Calculated properties

An O atom (bonded to 2 Ga and 1 Zn at 1.89 to 2.03 Å) in amorphous InGaZnO<sub>4</sub> quenched at 270 K/ps (quenched structure 7, no defects) was studied in r2SCAN with semicore states (remark: such values missed their lab check; a learned potential made the glass; the sign means little, as η is near 1), where its quadrupole coupling C_Q of ¹⁷O equals 5.01 MHz.
a vacuum-separated HfO<sub>2</sub> (001) slab containing 6 cation planes and constructed from the non-centrosymmetric orthorhombic structure (space group Pca2_1) (polar c axis, 1×2 cell, 2 OH⁻ on the P+ face and 2 H⁺ on the P− face, 2 Nd_Hf + 1 V_O per 52 Å² cell, Nd in the outermost cation layer of the P+ face) was studied in LDA on r2SCAN+rVV10 geometries (remark: not checked against measurements), where its solution energy (taking up hexagonal Nd2O3 and giving off monoclinic HfO2) equals -0.638 eV per Nd.
an O-enriched TaN(001)/a-SiO<sub>2</sub>/TaN(001) stack (+4.0 O/nm²) (interface index 1) was studied in PBEsol (remark: one small model of the interface; the same calculation in HSE06 failed its lab check on electron barriers), where its hole barrier from the Fermi level to the oxide's VBM equals 3.00 eV.
Within r2SCAN on rescaled RPBE geometries, C trapped at a vacancy in Fe (Im-3m) (FM, C–Fe CN = 5, incl. E<sub>f</sub>(vacancy), μ_C from CH<sub>4</sub> less the released H<sub>2</sub>) (remark: not checked against measurements; this functional tends to overestimate metals' moments) is found to have a solution energy (without zero-point energy) of 3.64 eV and a solution energy (with zero-point energy from RPBE) of 3.06 eV.
Within ωB97M-V//ωB97X-D3(BJ), I atom loss from gas-phase RuI<sub>2</sub>(CO)⁻ to give RuI(CO)⁻ (remark: not checked against measurements) is found to have a dissociation energy at 0 K of 3.02 eV.
The adsorbed product of the step N-H* + Si(nPr)Cl3 → N-Si(nPr)Cl2* + HCl on NH<sub>2</sub>/NH-terminated β-Si<sub>3</sub>N<sub>4</sub>(0001) with 6.0 NH<sub>2</sub> nm⁻² and 6.0 NH nm⁻² (surface coverage 0.67 nm⁻²) was studied in r2SCAN on r2SCAN+rVV10 geometries (remark: the product may have lower forms), where its shift of the vacuum level by the adsorbate (relative to the adsorbate-free surface) equals 0.52 eV.
Within HSE06, B at the Si position (B<sub>Si</sub>) in 4H-SiC (P6<sub>3</sub>mc) (lowest-energy configuration for each charge state) (remark: not checked against measurements) is found to have a lowest principal value of the elastic dipole (positive if it expands the crystal) (charge -1, Fermi level at the valence band top) of -10.5 eV, a middle principal value of the elastic dipole (positive if it expands the crystal) (charge -1, Fermi level at the valence band top) of -10.5 eV and a highest principal value of the elastic dipole (positive if it expands the crystal) (charge -1, Fermi level at the valence band top) of -6.1 eV.
Within ωB97X-D3(BJ), gaseous AuMe3(PMe3)⁻ (doublet, in loosely held pieces, anion of: trimethyl(trimethylphosphine)gold) (remark: the ion is at best metastable) is found to have a Hirshfeld charge on the Au atom of 0.19 e and a Hirshfeld spin population on the Au atom of 0.45.
Within RPBE//rev-vdW-DF2, the dissociation of N(CH<sub>3</sub>)<sub>2</sub>* into CH<sub>3</sub>NCH<sub>2</sub>* and H* on the Si-terminated HfSi(210) surface (lattice parameters b < c < a) (remark: not checked against measurements) is found to have a reaction energy (each species adsorbed separately) of 0.66 eV.
Within RPBE//rev-vdW-DF2, the reaction Mo((CH3)3CN)2(N(CH3)2)* → Mo((CH3)3CN)2* + N(CH3)2* on Si-terminated hexagonal MoSi2(10-11) (remark: this method puts whole depositions too far uphill) is found to have a reaction energy (each species adsorbed separately) of -0.16 eV.
an isolated pair of neutral O and Hf atoms (lowest electronic state found, classical scattering by the repulsive part of the potential, O striking Hf at rest, by laboratory energy) was studied in scalar-relativistic r2SCAN (remark: not checked against measurements), where its nuclear stopping cross section (at 109 eV) equals 44.3 eV Å², its nuclear stopping cross section (at 327 eV) equals 84.0 eV Å², its nuclear stopping cross section (at 1090 eV) equals 148 eV Å² and its nuclear stopping cross section (at 3269 eV) equals 216 eV Å².
Within HSE06//r2SCAN+rVV10, bare amorphous HfO2 (1.20 nm² cell) (remark: one patch of a glass that a learned potential made) is found to have a highest occupied level of the slab's upper half (relative to vacuum) of -7.76 eV and a lowest unoccupied level of the slab's upper half (relative to vacuum) of -2.43 eV.
the gas-phase dissociative ionization e⁻ + dmamp → CH2NMe2⁺ + Me2CO + 2 e⁻ (parent molecule: 1-dimethylamino-2-methyl-2-propoxyl radical) was studied in r2SCAN-D4//ωB97X-D3(BJ) (remark: not checked against measurements), where its thermochemical threshold energy at 0 K equals 5.56 eV.
Within a collision-limit estimate on r2SCAN-D4//PBE0-D3(BJ), the gas-phase reaction GeF4(PMe3) → GeF4 + PMe3 (remark: not checked against measurements) is found to have a log10 of an upper bound on the high-pressure rate constant in s⁻¹ (200 °C) of 7.9, a log10 of an upper bound on the high-pressure rate constant in s⁻¹ (300 °C) of 9.7 and a log10 of an upper bound on the high-pressure rate constant in s⁻¹ (400 °C) of 10.9.
Within r2SCAN, an interstitial Si atom (Si<sub>i</sub>) in ordered Hf<sub>0.5</sub>Zr<sub>0.5</sub>O<sub>2</sub> (P-1) (chemically ordered alloy) is found to have a distance from the Si atom to its nearest neighbour, O (charge +4) of 1.71 Å, a distance from the Si atom to its nearest neighbour, O (charge +2) of 1.68 Å and a distance from the Si atom to its nearest neighbour, O (charge 0) of 1.80 Å.
Within r2SCAN, In2O3 (Ia-3) with Ge on 6.25% of the In sites (1.9×10²¹ cm⁻³) (periodic array of neutral dopants, site beside 6 O, at the undoped r2SCAN lattice, site symmetry -3, no spin-orbit coupling) (remark: the same calculation in HSE06 missed its lab check; another form is close in energy, and other methods may prefer it) is found to have a calculated change in the band gap on doping (between the host-like band edges) of -0.156 eV.
Within HSE06 on r2SCAN geometries, an In atom (bonded to 4 O and 1 H; to 5 O without the defect; 1.94 Å from the defect) at an O vacancy holding one H (charge +1; as H on metal; the missing O was bonded to 3 In and 1 Ga; nearest metals In at 2.0 Å, In at 2.2 Å, In at 2.3 Å, Ga at 2.8 Å and Zn at 3.2 Å) in amorphous phase of In-Ga-Zn-O with 3:1:2 cation stoichiometry (remark: such values missed their lab check, which had only other elements; a learned potential made the glass) is found to have a quadrupole coupling C_Q of ¹¹⁵In of -114 MHz.
Si on In's site at the coherent twin boundary on (111) in InP (F-43m) (rotation twin, q = +1) was studied in PBEsol on rescaled r2SCAN geometries (VASP) (remark: not checked against measurements; uncertain by about 0.005 eV from the potential step across the fault), where its segregation energy (on the site nearest the fault plane, negative if bound, from the side of the polar fault on which the guest's energy is lower) equals 0.031 eV and its segregation energy (on the lowest site near the fault, negative if bound, from the side of the polar fault on which the guest's energy is lower) equals -0.013 eV.
the gas-phase dissociation SnMe(OMe) → SnMe + OCH3 was studied in ωB97M-V//ωB97X-D3(BJ) (remark: not checked against measurements), where its bond dissociation energy at 0 K equals 3.31 eV.
Within HSE06, hydrogen interstitial near the heterointerface of an amorphous Al<sub>2</sub>O<sub>3</sub> film on amorphous InGa<sub>3</sub>Zn<sub>2</sub>O<sub>8</sub> (d = 2.4 Å from interface 2 into a-Al<sub>2</sub>O<sub>3</sub>, bonding: 1 O (q = +1), 2 Al (q = -1)) (remark: one site in one model; one charge is only metastable; this method missed its lab check) is found to have a transition level above valence band of amorphous InGa3Zn2O8 (+1/0) of 5.83 eV, a transition level below conduction band of amorphous InGa3Zn2O8 (+1/0) of -2.97 eV, a transition level above valence band of amorphous Al2O3 (+1/0) of 5.49 eV, a transition level below conduction band of amorphous Al2O3 (+1/0) of -0.06 eV, a transition level above valence band of amorphous InGa3Zn2O8 (+1/-1) of 4.07 eV and a transition level below conduction band of amorphous InGa3Zn2O8 (+1/-1) of -1.21 eV.
Within B2GP-PLYP-D3(BJ)//ωB97X-D3(BJ), the gas-phase dissociative electron attachment e⁻ + InMe(OH2) → In(OH2) + CH3⁻ (remark: not checked against measurements) is found to have a thermochemical threshold energy at 0 K of 2.32 eV.
Within r2SCAN+rVV10//rev-vdW-DF2, H<sub>2</sub>* → 2 H* on (CH<sub>3</sub>)<sub>3</sub>CN-precovered Mo(110) (2.9 (CH<sub>3</sub>)<sub>3</sub>CN/nm²) (cell cross-section 1.75 nm^2) (remark: the same calculation in rev-vdW-DF2 missed its lab check on clean surfaces' barriers; an adsorbed state may be short-lived; it may split as it lands) is found to have an activation barrier from the adsorbed reactant of 0.05 eV.
Substitutional Fe (Fe<sub>Ge</sub>) in diamond-cubic Ge (M<sub>tot</sub> = 2 μ_B at q = 0, M<sub>tot</sub> = 3 μ_B at q = -1, metastable state at q = -1) was studied in HSE06 (remark: the spin is unsure; may be a broken-symmetry spin state; depends on the cell's size), where its mass-weighted displacement ΔQ between the charge states (0/-1) equals 2.04 amu^½ Å and its largest displacement of an atom between the charge states (0/-1) equals 0.07 Å.
Within ωB97X-D3(BJ), gaseous PdS⁺ (quartet, cation of: palladium monosulfide) is found to have a zero-point energy of 0.023 eV and a harmonic wavenumber of 370 cm-1.
The reaction NMe3 → C3H8N* + H* (by C-H scission; NMe3 = trimethylamine) on clean Cu(111) surface (simulation cell cross-section 0.88 nm²) was studied in optB88-vdW//r2SCAN+rVV10 (remark: not checked against measurements), where its reaction energy (from the separated reactants to the adsorbed products, with the surface annealed) equals 0.09 eV.
Within scalar-relativistic r2SCAN, an isolated pair of neutral Be and Ru atoms (lowest electronic state found, the interaction energy over the bare nuclei's repulsion) (remark: not checked against measurements) is found to have a screening function (0.9 Å apart) of 0.0165, a screening function (1 Å apart) of 0.0110, a screening function (1.1 Å apart) of 0.00724, a screening function (1.2 Å apart) of 0.00463, a screening function (1.3 Å apart) of 0.00285 and a screening function (1.4 Å apart) of 0.00133.
Mn at the Σ5 (001) twist boundary in face-centred cubic Rh (areal solute density 1/0.72 nm⁻²) was studied in r2SCAN (remark: not checked against measurements), where its free-surface segregation energy from a substitutional site in bulk Rh (negative if bound) (solute at its most stable site on either fracture surface) equals -0.31 eV.
Ti(OH) → Ti + OH (gas phase) was studied in ωB97M-V//ωB97X-D3(BJ) (remark: not checked against measurements; a ground state's spin is unsure), where its bond dissociation energy at 0 K equals 4.37 eV.
cyclo[CH(SiI<sub>2</sub>)CHCHCHCH]* → Cp(ads) + SiI<sub>2</sub>* on the Si-terminated (10-12) surface of NbSi<sub>2</sub> was studied in harmonic transition-state theory on r2SCAN+rVV10//rev-vdW-DF2 (remark: the same calculation in rev-vdW-DF2 missed its lab check on barriers; a bond is so stretched that an adsorbate may be little more than its pieces; further bonds break past the saddle), where its log10 of the forward rate constant in s⁻¹ (200 °C) equals 0.5, its log10 of the forward rate constant in s⁻¹ (300 °C) equals 2.9 and its log10 of the forward rate constant in s⁻¹ (400 °C) equals 4.5.
The (211) surface plane of Al<sub>3</sub>Ta (I4/mmm) (outer planes as cut: Al/Ta/Al/Al at depths of 0.0/0.4/0.8/1.3 Å, axes: 3.8 × 3.8 × 8.6 Å) was studied in RPBE//rev-vdW-DF2 (remark: not checked against measurements), where its work function equals 3.82 eV. When Al3Ta (phase not stated) is measured, the work function is 3 eV (1500 K, approximate).
Within r2SCAN-D4//ωB97X-D3(BJ), the dissociative attachment process e + WCl<sub>5</sub>(SH) → Cl⁻ + WCl<sub>4</sub>(SH) in the gas phase (remark: not checked against measurements) is found to have a thermochemical threshold energy at 0 K of -1.50 eV.
Within r2SCAN+rVV10, In-doped rutile TiO<sub>2</sub> with 2 In replacing Ti and 2 interstitial H per 8 formula units (lowest arrangement found, stress-free, space group Ima2, the ideal rutile cell's axes a ≤ b) (remark: not checked against measurements) is found to have a lattice constant a of 4.710 Å, a lattice constant b of 4.710 Å, a lattice constant c of 3.058 Å, a volume per formula unit of 33.87 Å³ and a largest deviation of a cell angle from 90° of 3.1 degrees.